Simulation summary

clean monoclinic HfO2(001) slab, surface Hf atom (bonded to 6 O; 0.9 Å below the adsorbate-free surface's top heavy atom) beside reacted H2S (split into SH (on Hf) and H (on O)), coverage 0.95 per nm² by r²SCAN ΔSCF on r²SCAN+rVV10 geometries (remark: its lab check passed, but had no case like this; the surface is metastable, as it has a lower form; its calibration, in a metal, may not carry over; other products may be lower; less sure for a transition metal in a compound) → Hf 4f7/2 binding energy (referenced to the vacuum level of the adsorbate-free surface, calibrated to one measured line) 22.16 eV
alpha-quartz silicon dioxide in P3221, No. 154, Ge_Si–F_O, charge 0, spin 1/2, about C1 symmetry, nucleus: Ge with 3 O at 1.75 to 1.77 Å, part of the defect and with the most spin by DFT-HSE06 (remark: the isotropic part lacks core polarization) → ⁷³Ge isotropic HF parameter a -714 MHz, uniaxial part (A∥ − A_iso)/2 of the Ge-73 hyperfine tensor -21.9 MHz
reaction Ru(EtCp)(dmpd)* → Ru(EtCp)* + dmpd* on Ru(0001) precovered with 1.3 dmpd per nm², 1.59 nm² cell, dmpd: 2,4-dimethylpentadienyl by harmonic transition-state theory on rev-vdW-DF2 (remark: this method missed its lab check on clean surfaces' barriers; only an estimate, as no saddle converged; may be too fast, as any rise to the separated fragments isn't counted) → log10(kf/s⁻¹) at 200 °C 1.8, log10(kf/s⁻¹) at 300 °C 3.5, log10(kf/s⁻¹) at 400 °C 4.7
amorphous In-Ga oxide (In:Ga = 1:2), O atom (bonded to 1 In and 2 Ga at 1.89 to 2.07 Å), defect-free, quenched sample 2 by r²SCAN with semicore states (remark: such values missed their lab check; a learned potential made the glass) → nuclear quadrupole coupling constant C_Q of ¹⁷O 5.60 MHz
am-InGaZnO4, O atom (bonded to 2 In and 1 Ga; to 2 In and 2 Ga without the defect; 3.50 Å from the defect) at interstitial H (charge +1; as a hydroxyl; nearest metals Zn at 2.3 Å, Zn at 2.4 Å, Zn at 2.5 Å, In at 2.5 Å and In at 2.7 Å) by LAK on r²SCAN geometries (remark: such values missed their lab check; a learned potential made the glass) → nuclear quadrupole coupling constant C_Q of ¹⁷O 3.22 MHz
the reaction BH2Cl* → BHCl* + H* on Ir(111) by RPBE//rev-vdW-DF2 (remark: not checked against measurements) → reaction energy relative to isolated adsorbed species, without coadsorbate interactions -0.01 eV
8-formula-unit anatase TiO2 cell containing 1 Sc_Ti and 1 F_O, lowest arrangement found, stress-free by DFT (LDA) (remark: the same calculation in r2SCAN+rVV10 missed its lab check; these methods wrongly put other TiO2 phases below rutile) → energy relative to rutile -10.5 meV per formula unit
clean GaAs(001)-β2(2×4), reaction SiH4(g) → SiH3* + H* (dissociative adsorption) at the two atoms of one dimer (bare As and bare As), the dimer is a top one, 2.55 nm² cell by RPBE//r²SCAN+rVV10 (remark: not checked against measurements) → E_ads of the unreacted molecule (negative = bound) 0.16 eV, E(product) − E(separated reactants) 0.87 eV
gaseous InCl(NEt2), name: chloro(diethylamido)indium by ωB97X-D3(BJ) → zero-point energy 3.743 eV
amorphous In2O3, O atom (of a hydroxyl; neighbours In at 2.19 Å (which has 5 O), In at 2.25 Å (5 O), In at 2.54 Å (6 O); H at 0.978 Å; 0.98 Å from the defect) at interstitial H (charge +1; as a hydroxyl; nearest metals In at 2.6 Å, In at 2.6 Å, In at 2.6 Å, In at 3.1 Å and In at 3.5 Å) by r²SCAN with half a core hole (remark: such values missed their lab check; a learned potential made the glass) → shift in the O K-edge absorption threshold with respect to the same atom without the defect 2.32 eV, centre-of-gravity shift of the O K-edge absorption spectrum with respect to the same atom in the defect-free cell 1.38 eV
a 2-atom Co cluster on Si(100)-(2×1), with one F on each dimer atom, lowest form found, including any reaction with the surface by r²SCAN+rVV10 (remark: an atom lies within the surface; it reacts with the surface, and a lower structure may well be missing) → shortest intracluster Co–Co distance 2.45 Å, nearest-neighbor distance to a surface Si atom 2.17 Å, total Hirshfeld spin moment of the cluster 1.3 μB, adhesion energy from a single-point free-cluster reference at the supported geometry (positive if bound) 5.91 eV
beta-MgPd3 in Pm-3m, No. 221 by DFT-r2SCAN (remark: not checked against measurements) → ballistic conductance per unit area across the (001) plane 0.875 ×10¹⁵ S/m², ballistic conductance per unit area across the (110) plane 0.921 ×10¹⁵ S/m², ballistic conductance per unit area across the (111) plane 0.928 ×10¹⁵ S/m², average Sharvin conductance per unit area over all plane orientations 0.909 ×10¹⁵ S/m²